crystal & space group & system & method & formation energy of a 5 nm particle, from slabs that a learned potential relaxed and DFT didn't [eV per atom] \\
\hline
Li3CuF6 & R-3 & - & r2SCAN+U, with faces that a learned potential relaxed and DFT didn't & -2.533 \\
Pr2O2Te & I4/mmm & - & r2SCAN, with faces that a learned potential relaxed and DFT didn't & -2.967 \\
AgCu$_2$AsSe$_4$ & I$\bar{4}$2m & - & r2SCAN+rVV10, with faces that a learned potential relaxed and DFT didn't & -0.068 \\
BaVReO$_7$ & P2$_1$ & - & r2SCAN, with faces that a learned potential relaxed and DFT didn't & -2.407 \\
Ba$_8$Zr$_3$Ta$_4$O$_{24}$ & Cmmm & - & r2SCAN, with faces that a learned potential relaxed and DFT didn't & -3.251 \\
BaNbF7 & Pa-3 & - & r2SCAN, with faces that a learned potential relaxed and DFT didn't & -3.715 \\
Ba3Ca2Bi3 & P63/mcm & face: (0 0 1) & r2SCAN+rVV10, with faces that a learned potential relaxed and DFT didn't & -0.902 \\
MgSi$_{20}$As$_{24}$ & C2/m & - & r2SCAN+rVV10, with faces that a learned potential relaxed and DFT didn't & 0.003 \\
C-type Y$_2$O$_3$ & - & - & r2SCAN, with faces that a learned potential relaxed and DFT didn't & -3.712 \\
tetragonal Dy$_2$Ge$_2$O$_7$ & - & - & PBEsol, with faces that a learned potential relaxed and DFT didn't & -2.541 \\
CuScGaO$_4$ & P2/m & - & r2SCAN, with faces that a learned potential relaxed and DFT didn't & -2.179 \\
KGa5Ge3Si12Se4 & P-3m1 & - & r2SCAN+rVV10, with faces that a learned potential relaxed and DFT didn't & -0.130 \\
Sc$_4$NbC$_4$Br & R$\bar{3}$m & - & r2SCAN, with faces that a learned potential relaxed and DFT didn't & -0.758 \\
KBa$_3$Sn$_2$TaO$_{10}$ & P4/mmm & - & r2SCAN, with faces that a learned potential relaxed and DFT didn't & -2.553 \\
InSnTe$_3$ & P2$_1$/m & - & optB88-vdW, with faces that a learned potential relaxed and DFT didn't & -0.145 \\
trirutile Al$_2$TeO$_6$ & - & face: (0 0 1) & r2SCAN, with faces that a learned potential relaxed and DFT didn't & -2.238 \\
KPt$_2$In$_2$ & I4/mmm & face: (0 0 1) & r2SCAN+rVV10, with faces that a learned potential relaxed and DFT didn't & -0.265 \\
TlIn$_3$P$_4$ & P$\bar{4}$3m & - & r2SCAN+rVV10, with faces that a learned potential relaxed and DFT didn't & -0.041 \\
CsCuTeS$_7$ & P2$_1$ & - & r2SCAN+rVV10, with faces that a learned potential relaxed and DFT didn't & -0.230 \\
La5Ge3 & P63/mcm & face: (0 0 1) & r2SCAN, with faces that a learned potential relaxed and DFT didn't & -0.562 \\
Ca$_5$Bi$_3$ & P6$_3$/mcm & face: (0 0 1) & r2SCAN+rVV10, with faces that a learned potential relaxed and DFT didn't & -0.868 \\
Hf$_4$Ti$_3$In$_2$PbB$_6$N$_2$ & P3m1 & face: (1 1 0) & r2SCAN, with faces that a learned potential relaxed and DFT didn't & -0.842 \\
Li$_3$Ir$_8$Ge$_5$ & Pm$\bar{3}$m & - & PBEsol, with faces that a learned potential relaxed and DFT didn't & -0.142 \\
NaLaTi$_2$Bi$_2$O$_2$ & P4/nmm & - & r2SCAN+rVV10, with faces that a learned potential relaxed and DFT didn't & -1.712 \\